Computed values

Task: estimate the DFT (r2SCAN) result for neutral interstitial Ca in monoclinic Au6CaLa5 [C2/m] (supercell of 24 atoms).
Answer: DOS near E_F (about ±0.4 eV) 0.762 states/eV per atom

Task: estimate the HSEsol result for a (0 0 1)-oriented surface of orthorhombic B3CV3 [Cmcm] (7.4-Å-thick slab).
Answer: calculated electronic band gap 0.0 eV

Task: estimate the MS-PBEl result for a 2D sheet of rhombohedral Cl2F2La2Se [R-3m] (2 layers thick).
Answer: electron effective mass 0.80 m_0

Q: What does DFT (PBEsol) give for a (010) thin film of FeLiO6Pb2 (approximately 8 Å thick, indexed in the ordered unit cell, with Zr on the outermost Pb sites)?
A: The highest spin magnetic moment among all atomic sites is 2.608 μ_B.

Task: estimate the hybrid DFT (HSE06) result for cubic Co2GaGe [Fm-3m].
Answer: total magnetic moment per atom 0.5 μB/atom

Task: estimate the DFT (r2SCAN) result for orthorhombic Al3F18GdLa2 [Immm].
Answer: maximum zone-centre phonon frequency ω_max of the modelled cell 663.5 cm-1, highest spin magnetic moment among all atomic sites 6.915 μ_B and enthalpy of mixing ΔH_mix from the Fm-3m end members LaAlF6 and GdAlF6 2.811 meV/atom

Q: What does DFT (PBEsol) give for a (10-10) thin film of Al3PdSi2Y3 (approximately 12 Å thick, indexed in the ordered unit cell, with La on the outermost Y sites)?
A: The average nearest-neighbor distance is 2.720 Å, the thickness d from the bottommost to the topmost atom is 11.18 Å and the minimum distance d_min from a substitution site to any atom in the rest of the slab is 2.977 Å.

Q: What does SOGGA give for a neutral Pt-on-Ga antisite defect in tetragonal FeGaPt2 [I4/mmm] (supercell of 32 atoms)?
A: The DOS near E_F (about ±0.4 eV) is 0.795 states/eV per atom, the spin polarization near E_F is -64.75 %, the cell spin magnetic moment is 27.2 μ_B and the highest spin magnetic moment among all atomic sites is 3.020 μ_B.

Task: estimate the hybrid DFT (HSE06) result for Ge on the In site in rhombohedral InMn2O6Sc [R3] (1 out of 4) (remark: doubtful: it includes the strain energy of another functional's geometry).
Answer: energy of substitution -1.0 eV

Q: What does hybrid DFT (HSE06) give for Ba5SrZn6Ga2 [P1] (close pair) (remark: doubtful: it includes the strain energy of another functional's geometry)?
A: The E(pair) − E(isolated defects) is 0.041 eV.

Q: What does DFT (r2SCAN) give for Ga on the Si site in monoclinic AlSc2Si2 [C2/m] (1 out of 12)?
A: The energy of substitution is 0.4 eV.

Task: estimate the BEEF-vdW result for Al on the Ge site (site 7 of 7) in monoclinic Ge7Ni3Pt5Si [Pm] (1 out of 21).
Answer: DOS near E_F (about ±0.4 eV) 0.306 states/eV per atom

Q: What does DFT (LDA) give for a (1 1 0)-oriented surface of tetragonal MgPd2Zn [P4/mmm] (6.2-Å-thick slab)?
A: The vacuum work function is 4.2 eV.

Q: What does hybrid DFT (HSE06) give for Sr2Ga3 [Fdd2]?
A: The DOS near E_F (about ±0.2 eV) is 0.455 states/eV per atom.

Q: What does DFT (r2SCAN) give for a (0001)-oriented surface of trigonal BLa2Pd6 [P-3m1] (21.2-Å-thick slab)?
A: The vacuum work function is 3.8 eV.

Q: What does DFT (r2SCAN) give for monoclinic Be2CdS3 [Cc]?
A: The electron effective mass is 0.43 m_0.

Task: estimate the DFT (PBEsol) result for neutral interstitial O in trigonal AtCsMnO6 [P312] (relative to the pure elements, supercell of 27 atoms) (remark: doubtful: the cell isn't fully relaxed).
Answer: formation energy 3.2 eV

Q: What does SevenNet-0 (machine-learned potential) give for trigonal Ba2InPt4Sn [P-3m1]?
A: The formation enthalpy is -0.7 eV per atom.

Task: estimate the hybrid DFT (HSE06) result for triclinic Ag5O9Sc [P1] (large pair separation).
Answer: lattice parameter a 7.599 Å, lattice parameter b 7.824 Å, lattice constant c 8.109 Å and shortest Sc–Sc distance 3.781 Å

Q: What does HSE12s give for Zr3Zn3N [Fd-3m]?
A: The DOS near E_F (about ±0.4 eV) is 0.572 states/eV per atom.

Q: What does hybrid DFT (HSE06) give for a (1 1 0)-oriented surface of tetragonal Mg2STe [I-42d] (4.3-Å-thick slab)?
A: The electron affinity is 2.8 eV.

Task: estimate the HISS+SOC result for Lu substituting for Sc in rock-salt ScN [Fm-3m] (1 in 16).
Answer: calculated widest DOS gap near the Fermi level E_F 1.422 eV and calculated energy gap between occupied and unoccupied states 1.422 eV
Measurements on undoped ScN (Fm-3m) find a band gap of 0.9 eV.

Q: What does DFT (r2SCAN) give for tetragonal AlCs2FH4 [P4/mmm]?
A: The Θ_D (elastic) is 255.3 K.

Q: What does DFT (PBEsol) give for a (1 0 0)-oriented surface of tetragonal BaIr2Sn2 [I4/mmm] (4.4-Å-thick slab)?
A: The DOS near E_F (about ±0.2 eV) is 0.765 states/eV per atom.